Computed values

Al3InSb3N in R3m | MS2 (remark: doubtful: it includes the strain energy of another functional's geometry) | ΔH_f: -0.12 eV/atom
Zr3Pd4Si2 in P-62m, No. 189 | PBE (remark: doubtful: it includes the strain energy of another functional's geometry) | ΔH_f: -0.81 eV/atom
NaLiNb2O6 in C2/c | PBEsol | ΔH_f: -2.56 eV/atom
CoCu2 in C2/m | PBE (remark: doubtful: it includes the strain energy of another functional's geometry) | ΔH_f: 0.14 eV/atom
HfZr2N3 in Pmmn, No. 59 | PBE | ΔH_f: -1.76 eV/atom
TiSn2Se6 in C2/m | SevenNet-l3i5 (machine-learned potential) (remark: doubtful: it includes the strain energy of another functional's geometry) | ΔH_f: -0.57 eV/atom
CaCu5-type YCo5 | r2SCAN (remark: doubtful: it includes the strain energy of another functional's geometry) | ΔH_f: -0.09 eV/atom
FeNiSe2 in P-3m1, No. 164 | PBEsol | ΔH_f: -0.19 eV/atom
rhombohedral lanthanum aluminum oxide | LDA (remark: doubtful: it includes the strain energy of another functional's geometry) | ΔH_f: -3.71 eV/atom; vs measured: formation enthalpy -3588 kJ/mol for La2Al2O6 (298 K)
GeSi3O8 in Pmmm | LDA | ΔH_f: -2.77 eV/atom
V4Co2Ni2Si3Ge in Fmm2, No. 42 | BLYP (remark: doubtful: it includes the strain energy of another functional's geometry) | ΔH_f: -0.33 eV/atom
Heusler LiAg2Sn in Fm-3m, No. 225 | PBEsol | ΔH_f: -0.26 eV/atom
GaAlO3 in R3c | PBEsol | ΔH_f: -2.55 eV/atom
MoSeTe in Pmn21, No. 31 | LDA (remark: doubtful: it includes the strain energy of another functional's geometry) | ΔH_f: -0.42 eV/atom
VNbSe4 in P21/c, No. 14 | PBEsol | ΔH_f: -0.65 eV/atom
HfMoN2 in P-6m2, No. 187 | MACE-MPA-0 (machine-learned potential) (remark: doubtful: it relaxed to a cell whose proportions differ from the given one's by over 8%) | ΔH_f: -0.89 eV/atom